Q: What does HSE06 hybrid DFT give for ordered AlP0.75As0.25 in #115?
A: The calculated smallest direct gap is 2.200 eV, the orientationally averaged effective hole mass (harmonic average) is 0.322 mₑ, the GH is 49.72 GPa, the Young's modulus (Voigt–Reuss–Hill average) is 125.4 GPa, the stiffness matrix element C11 is 162.9 GPa and the stiffness matrix element C12 is 34.58 GPa.

Q: What does SevenNet-l3i5 (machine-learned potential) give for Cr3Al intermetallic in #225 (remark: without LO-TO splitting)?
A: The highest phonon wavenumber at q = 0 (without LO–TO splitting) is 311 cm⁻¹.

Task: estimate the PET-OMAD-S (machine-learned potential) result for HfV2In4 intermetallic in #139.
Answer: lowest q = 0 optical phonon frequency ν_opt (minus sign if imaginary) 59.97 cm⁻¹

Q: What does MS-PBEl give for lithium nitride (Li3N) in #221 (+1.5% [001] uniaxial strain)?
A: The strain energy is 0.414 meV/atom and the axial stress under uniaxial loading (tensile positive) is 1.291 GPa.

Q: What does r2SCAN meta-GGA give for Ba2AgAsO6 in #87 (remark: doubtful)?
A: The orientationally averaged effective hole mass (harmonic average) is 2.831 mₑ.

Task: estimate the PET-OMAD-S (machine-learned potential) result for CdHg2S2Se in #36 (remark: without LO-TO splitting).
Answer: highest phonon wavenumber at q = 0 (without LO–TO splitting) 281 cm⁻¹

Q: What does PET-OMAD-S (machine-learned potential) give for zinc germanide (Zn3Ge) in #221?
A: The enthalpy of formation is 0.11 eV atom⁻¹.

Task: estimate the PET-MAD-S 1.6 (machine-learned potential) result for ScWN3 in Pm.
Answer: GH 56.12 GPa, Young's modulus (Voigt–Reuss–Hill average) 146.6 GPa, νH 0.306, longitudinal wave speed cL in a polycrystal 5.547 km s⁻¹, aggregate shear-wave velocity VS 2.931 km s⁻¹ and Debye temperature from elastic constants 407.0 K

Task: estimate the MACE-MPA-0 (machine-learned potential) result for cesium copper gold chloride (Cs2CuAuCl6) in #139.
Answer: lowest q = 0 optical phonon frequency ν_opt (minus sign if imaginary) 25.83 cm⁻¹

Task: estimate the HISS result for LaRh2Si2N in #139 ((100) in-plane biaxial strain of +4.5%).
Answer: calculated VBM–CBM gap 0.00 eV

Q: What does HISS+SOC give for barium magnesium silicide (BaMg2Si2) in #139?
A: The calculated VBM–CBM gap is 0.00 eV.

Task: estimate the r2SCAN meta-GGA result for TiTa2WN4 in P3m1 (remark: doubtful).
Answer: e-ph resistivity at room temperature (I ∥ ab) 45.45 micro-ohm cm, ρph(300 K) along c 297.5 micro-ohm cm, electron-phonon mass enhancement parameter λ 0.209 and electron mean free path (EMFP) at room temperature 7.506 nm